First-principles data

r2SCAN+SOC gives Ge substituting for Ga (next to 2 Ca, 8 Ga and 2 Ir) in CaIrGa4 (Pmma) (1 in 16) a density of states N(E) averaged over approximately E_F ± 0.4 eV of 0.188 states/eV per atom.
LDA (VWN) predicts that rhombohedral SrY4Se5 (R-3m, #166) has a density of states N(E) averaged over approximately E_F ± 0.4 eV of 0.424 states/eV per atom.
r2SCAN predicts that S-site Se (3-fold site) in cubic Bi5S8 (F-43m, #216) (1-in-16 replacement) (remark: doubtful: the cell's symmetry or starting geometry may have kept it from a lower structure) has a density of states N(E) averaged over approximately E_F ± 0.4 eV of 0.304 states/eV per atom.
WC gives orthorhombic Hf4TiW (Amm2, #38) a density of states N(E) averaged over approximately E_F ± 0.4 eV of 1.317 states/eV per atom and an enthalpy of mixing ΔH_mix from the Cmmm end members Ti5W and Hf5W of 31.77 meV atom⁻¹.